Calculated properties

Compound & Symmetry & Theory & Density of states within about 0.4 eV of the Fermi energy [states/eV per atom] & Spin polarization P close to the Fermi level [%] & Largest atomic spin magnetic moment [μB] \\
\hline
TiVO4 & Pc & GGA-PBE & 0.345 & 89.81 & 0.748 \\